First-principles data

With GFN1-xTB (tight binding), we obtain for CoNiSi$_4$ (P4/mmm, #123) (under biaxial strain of -1% in the (001) plane) an energy difference ΔE with respect to the unstrained lattice of 0.407 meV/atom and an average of the two in-plane principal stresses (tension taken as positive) of -0.830 GPa.
With rev-vdW-DF2, we obtain for ordered MoSe$_{0.5}$Te$_{1.5}$ (P3m1, #156) (under biaxial strain of +1.5% in the (0001) plane) (remark: doubtful) an energy difference ΔE with respect to the unstrained lattice of 5.152 meV/atom.
With PBE, we obtain for SnPb$_2$S$_3$ (I4/mmm, #139) (ε_[001] = +1.5%, uniaxial) an energy difference ΔE with respect to the unstrained lattice of 2.093 meV/atom and a longitudinal stress in uniaxial tension (+) or compression (−) of 1.637 GPa.
With SevenNet-0 (machine-learned potential), we obtain for Ge3Si13 (Cm) (+2% uniaxial strain along [100]) an energy difference ΔE with respect to the unstrained lattice of 2.947 meV/atom and a longitudinal stress in uniaxial tension (+) or compression (−) of 2.249 GPa.
With PBEsol, we obtain for Y$_2$Ni$_2$BiSb (R3m, #160) (under biaxial strain of +3% in the (0001) plane) an energy difference ΔE with respect to the unstrained lattice of 19.32 meV/atom and an average of the two in-plane principal stresses (tension taken as positive) of 4.755 GPa.
With MS2, we obtain for an isolated sheet of P (strained +1.6% along both in-plane axes) an energy difference ΔE with respect to the unstrained lattice of 5.419 meV/atom and an average in-plane stress (tensile positive) of 1.411 N/m.
Calculations on SnGeSi$_2$O$_8$ (Pm, #6) (under biaxial strain of -1.5% in the (100) plane) with r²SCAN yield an energy difference ΔE with respect to the unstrained lattice of 6.287 meV/atom and an average of the two in-plane principal stresses (tension taken as positive) of -6.968 GPa.
With SevenNet-0 (machine-learned potential), we obtain for tetragonal spinel Mn$_3$O$_4$ (+2% biaxial (100) strain at constant perpendicular cell length) (remark: not the ground state) an energy difference ΔE with respect to the unstrained lattice of 6.630 meV/atom and an average of the two in-plane principal stresses (tension taken as positive) of 4.293 GPa.